Calculated properties

- ordered Hf0.5Zr0.5O2 (Cmmm), uniaxial [001] strain of +1%: DFT (PBE) computed energy band gap 3.60 eV
- V3NbC4 (P4/mmm): DFT (PBE) computed energy band gap 0.00 eV
- Mg2GeSiO6 (R3): HSE06@PBE computed energy band gap 6.47 eV
- V2HfMoSe8 (Cmmm): SCAN computed energy band gap 0.00 eV